DFT results

Task: estimate the SevenNet-l3i5+D3(BJ) (machine-learned potential) result for rhombohedral Li2TiCl6 (R-3, No. 148) (in the Li2HfCl6 lattice).
Answer: lowest ω_opt(Γ) (< 0 if imaginary) 88.02 cm^-1

Q: What does r2SCAN+rVV10 give for HfMoSe3Te (P3m1)?
A: The lowest ω_opt(Γ) (< 0 if imaginary) is 19.82 cm^-1.

Task: estimate the optPBE-vdW result for cubic MgScPtRh (F-43m, No. 216).
Answer: lowest ω_opt(Γ) (< 0 if imaginary) 126.4 cm^-1

Q: What does DFT-r2SCAN give for orthorhombic La4Se3O4 (Amm2, No. 38) (-1.6% equibiaxial strain in (010))?
A: The lowest ω_opt(Γ) (< 0 if imaginary) is 35.18 cm^-1 and the static refractive index n(0) averaged over directions is 2.886.

Task: estimate the DFT-HSE06 result for tetragonal SrLi2PtPb (I4mm, No. 107).
Answer: lowest ω_opt(Γ) (< 0 if imaginary) 62.91 cm^-1

Task: estimate the DFT-r2SCAN result for pyrite-type platinum pernitride (uniaxial [001] strain of +1.5%, laterally clamped).
Answer: lowest ω_opt(Γ) (< 0 if imaginary) 175.6 cm^-1, average high-frequency dielectric constant 18.82 and static refractive index n(0) averaged over directions 4.338

Q: What does PET-OMat-S (machine-learned potential) give for tetragonal Ti2Ru3 (I4/mmm, No. 139)?
A: The lowest ω_opt(Γ) (< 0 if imaginary) is 47.51 cm^-1.

Q: What does DFT-r2SCAN give for tetragonal ZnAlBTe4 (I-4, No. 82)?
A: The lowest ω_opt(Γ) (< 0 if imaginary) is 66.24 cm^-1, the average high-frequency dielectric constant is 7.921, the static refractive index n(0) averaged over directions is 2.814 and the double refraction (n_e − n_o) is 0.029.